First-principles data

Crystal	Symmetry	Case	Method	Remark	Result
Sc4Ir7Ge6	Im-3m	Ga substituting for Ge, 1 in 12	vdW-DF-cx	-	DOS within ~0.4 eV of E_F 0.418 states/eV per atom
Mg₄La₂PtPd	Amm2, #38	(010) face, 6.4 Å film	r²SCAN+D3(BJ)+SOC	doubtful: it includes the strain energy of another functional's geometry	surface energy γ 1.20 J m-2
In₄Ga₂N₅As	P1, #1	Si incorporated on the Ga sublattice (Si_Ga) (4-fold site), 1 in 4	r²SCAN+SOC	doubtful: it includes the strain energy of another functional's geometry	substitution energy E_sub -0.03 eV
SnGe₃Si₃	R3m, #160	-	DFT-r2SCAN	-	ΔH_f 0.08 eV per atom
Ca₂Pd₃Bi	R3̄m, #166	neutral H interstitial (Hᵢ), 24-atom cell	r²SCAN+rVV10	-	DOS within ~0.4 eV of E_F 0.414 states/eV per atom
V₂MoCr	Fm3̄m, #225	neutral vanadium vacancy defect (Va_V), 32-atom cell, from the pure elements	DFT-PBEsol	-	E_f 3.70 eV
wurtzite indium monoarsenide	P6₃mc, #186	Ti incorporated on the In sublattice (Ti_In), 1 in 18	DFT-PBEsol	doubtful	substitution energy E_sub 0.12 eV
Sr₂Au₄InGa₃	P4̄m2, #115	neutral interstitial Au (Auᵢ), 30-atom cell	DFT-r2SCAN	-	maximum host-atom displacement 0.486 Å
CaMnRuSi2	I-4m2	(100) surface, 7.9 Å film	DFT-PBEsol	-	DOS within ~0.2 eV of E_F 0.676 states/eV per atom; spin polarisation of the electronic states near the Fermi level -22.73 %; highest spin magnetic moment among all atomic sites 3.103 Bohr magnetons
Mg₃Zn₂CdSe₃Te₃	Cm, #8	-	DFT-PBEsol	-	harmonic average of the effective mass of holes over crystal directions 0.246 m_e; shear modulus (VRH average) 16.91 GPa; Hill-averaged Young's modulus 45.25 GPa; largest normal-mode wavenumber at the simulation cell's Brillouin-zone center 270.0 1/cm; MgCdSeTe–MgZnSeTe mixing energy (R3m endmembers as reference) -1.810 meV/atom; isotropic Poisson ratio (VRH) 0.338
SrLaTi2O6	Pmn21	neutral Sr-on-La antisite, 40-atom cell, from the pure elements	DFT-HSE06	doubtful: it includes the strain energy of another functional's geometry	E_f 0.04 eV
InAl3AsSb3	Cm	(010) surface, 6.5 Å film	DFT-r2SCAN	-	ionization energy 5.19 eV
silver monobromide	-	thin (110)-oriented layer, about 14 Å thick, with Rb for the outermost Ag	DFT-PBEsol	-	EA 1.13 eV
SnGe₂SiO₈	Cmmm, #65	neutral Ge vacancy defect (v_Ge), 24-atom cell	DFT-PBEsol	-	net magnetic moment of the simulation cell (spin only) 3.962 Bohr magnetons; highest spin magnetic moment among all atomic sites 0.486 Bohr magnetons
Sb4Te3	C2/m	Mo substituting for Sb (site 4 of 4), 1 in 24	rVV10	-	cell length a 7.605 Å; b-axis length 4.386 Å; c 28.21 Å; average of the 6 shortest interatomic distances from the doping site 2.879 Å; ΔV/V (per-atom volumes) -1.141 %
Ga3TeSeS	-	Al substituting for Ga (next to 1 Ga, 1 S and 2 Te) in a sheet, 8.33% Al	MVS	doubtful	ionization energy 5.94 eV
Sc₃RuGa₂Al₃	P6̄2m, #189	-	MACE-MPA-0 (machine-learned potential)	-	lowest zone-centre optic mode frequency (negative when imaginary) 110.9 1/cm
YNb₂Pd₉	I4/mmm, #139	neutral Pd vacancy defect (v_Pd) (site 4 of 4), 24-atom cell, from the pure elements	DFT-r2SCAN	-	E_f 1.98 eV
Pd₂Ge	P31m, #157	-	HSEsol	-	DOS within ~0.4 eV of E_F 0.173 states/eV per atom
CoAl₂	P4/mmm, #123	neutral Co vacancy defect (v_Co), 24-atom cell	DFT-HSE06	-	DOS within ~0.4 eV of E_F 0.295 states/eV per atom
Ca₂AlGeAs	P2₁/m, #11	(010) face, 8.5 Å film	DFT-HSE06	-	calculated bandgap energy 0.83 eV
NbW₂Ge₂Si₄	I4mm, #107	-	optB86b-vdW	-	DOS within ~0.2 eV of E_F 0.234 states/eV per atom
Mg2Sc2Ag3Zn	P-4m2	neutral Ag-on-Mg antisite, 32-atom cell	DFT-HSE06	-	DOS within ~0.4 eV of E_F 0.486 states/eV per atom
Ba₃TaSn₂O₉	P2/m, #10	neutral O vacancy defect (v_O) (site 4 of 4), 30-atom cell, from the pure elements	DFT-PBEsol	-	E_f 2.99 eV